AlCoIr2 (space group P-3m1) by LDA -> density of states within about 0.4 eV of the Fermi level 0.900 states/eV per atom, largest spin moment on one atom 1.613 μB
MnP-type platinum silicide, neutral interstitial B, supercell size: 32 atoms by LDA -> density of states within about 0.4 eV of the Fermi level 0.274 states/eV per atom
Pt2S2SeTe (space group P3m1) by PBE+D3(BJ) -> density of states within about 0.4 eV of the Fermi level 0.276 states/eV per atom
Ti2ZrN3 (space group C2/m), Mo substituting for Zr, 1 in every 5 substituted by vdW-DF-cx -> density of states within about 0.4 eV of the Fermi level 0.418 states/eV per atom
WGeSi (space group I4mm), neutral Ge-on-W antisite, 27-atom cell by LDA (remark: doubtful: the average over energy may be far from the value at the Fermi level itself, and can even change the other way) -> density of states within about 0.4 eV of the Fermi level 0.243 states/eV per atom
Cu3InY4 (space group Im-3m) by PBEsol -> density of states within about 0.4 eV of the Fermi level 0.869 states/eV per atom, shear modulus (Hill average) 37.93 GPa, Young's modulus (Hill average) 96.89 GPa, energy of mixing from YCu and YIn in the Pm-3m structure 56.88 meV/atom, Poisson's ratio (Hill average) 0.277, longitudinal speed of sound in a polycrystal 4.424 km/s
hcp Al (space group P63/mmc), In substituting for Al, 1.39% In by r2SCAN (remark: doubtful) -> density of states within about 0.4 eV of the Fermi level 0.461 states/eV per atom
FeB-type hafnium monosilicide by PW91 -> density of states within about 0.4 eV of the Fermi level 0.283 states/eV per atom
NbTa2HfN4 (space group P-6m2), Ti substituting for Hf, 1 in every 4 substituted by PBE -> density of states within about 0.4 eV of the Fermi level 0.256 states/eV per atom
Mo2Nb3Ta (space group P-3m1) by PBEsol -> density of states within about 0.4 eV of the Fermi level 0.857 states/eV per atom, energy of mixing from TaNb and NbMo in the Pm-3m structure 8.223 meV/atom
zirconium (space group Cmcm), substitutional Ca impurity, biaxial ε∥ = -1.5% on (10-10), 12.5% Ca by AM05 (remark: doubtful: the average over energy may be far from the value at the Fermi level itself, and can even change the other way) -> density of states within about 0.4 eV of the Fermi level 1.092 states/eV per atom
Fe3GaO6 (space group R3) by PBEsol -> density of states within about 0.4 eV of the Fermi level 0.653 states/eV per atom, spin polarisation near the Fermi level -60.84 %, largest spin moment on one atom 3.751 μB, energy of mixing from Fe2O3 and Ga2O3 in the R-3c structure 79.28 meV/atom
SnGe3 (space group P-4m2), neutral Ge self-interstitial, supercell size: 32 atoms by PBEsol -> density of states within about 0.4 eV of the Fermi level 0.259 states/eV per atom
Ni4GeSi3 (space group Pmm2), As substituting for Si (next to 6 Ni and 4 Si), 8.33% As by PBEsol -> density of states within about 0.4 eV of the Fermi level 0.351 states/eV per atom
Ta2W2S3Te5 (space group P3m1) by rVV10 -> density of states within about 0.4 eV of the Fermi level 0.527 states/eV per atom
ZrHfAs2 (space group P-6m2), Sb substituting for As (next to 6 Zr), 1 in every 16 substituted by PBE -> density of states within about 0.4 eV of the Fermi level 0.334 states/eV per atom
L12 Au3Ag (space group Pm-3m), neutral Au vacancy, 32-atom cell by PBEsol (remark: doubtful) -> density of states within about 0.4 eV of the Fermi level 0.271 states/eV per atom
PdTiGe (space group P-62m), Sb substituting for Ge (next to 6 Pd and 3 Ti), 1 in every 9 substituted by MS2 -> density of states within about 0.4 eV of the Fermi level 0.566 states/eV per atom
Si2GeSn (space group P3m1), P substituting for Ge, 1 in every 9 substituted by PBE -> density of states within about 0.4 eV of the Fermi level 0.159 states/eV per atom
CaBaSi4 (space group C222_1) by WC -> density of states within about 0.4 eV of the Fermi level 0.233 states/eV per atom
MnP-type palladium monogermanide (space group Pnma), neutral interstitial B, supercell size: 32 atoms by r2SCAN -> density of states within about 0.4 eV of the Fermi level 0.309 states/eV per atom
HfZr3CN3 (space group P3m1) by r2SCAN -> density of states within about 0.4 eV of the Fermi level 0.248 states/eV per atom
MoWGe2Si2 (space group Amm2), Hf substituting for W, 16.7% Hf doping by optB88-vdW -> density of states within about 0.4 eV of the Fermi level 0.263 states/eV per atom
TiZrSi2 (space group P2_1/m), at a (100) biaxial strain of +1%, indices referred to the ordered structure's axes by LDA -> density of states within about 0.4 eV of the Fermi level 0.400 states/eV per atom
CoMnP (space group Pnma) by PBEsol -> density of states within about 0.4 eV of the Fermi level 0.538 states/eV per atom, spin polarisation near the Fermi level -14.76 %, largest spin moment on one atom 2.476 μB
FeTi (space group Pm-3m), Co substituting for Fe, 12.5% Co doping by PW91 -> density of states within about 0.4 eV of the Fermi level 0.515 states/eV per atom, net spin moment of the cell 0.000 μB, largest spin moment on one atom 0.000 μB
NbTaV2O8 (space group C222) by r2SCAN -> density of states within about 0.4 eV of the Fermi level 0.323 states/eV per atom, spin polarisation near the Fermi level 91.70 %, largest spin moment on one atom 1.848 μB, energy of mixing from VNbO4 and VTaO4 in the I-4m2 structure 1.266 meV/atom
NbTaC (space group Cm), P substituting for C (site 2 of 2), 16.7% P doping by PBE -> density of states within about 0.4 eV of the Fermi level 0.407 states/eV per atom
AlGaAu (space group R-3m) by PBEsol -> density of states within about 0.4 eV of the Fermi level 0.277 states/eV per atom
Co3NiSi8 (space group Pm-3m) by rSCAN -> density of states within about 0.4 eV of the Fermi level 0.247 states/eV per atom
TaSi2C3 (space group P3m1), neutral Si monovacancy (site 2 of 4), supercell size: 48 atoms by r2SCAN -> density of states within about 0.4 eV of the Fermi level 0.205 states/eV per atom
CdMg (space group P3m1), neutral Cd monovacancy (site 1 of 3), supercell size: 24 atoms by PBE -> density of states within about 0.4 eV of the Fermi level 0.410 states/eV per atom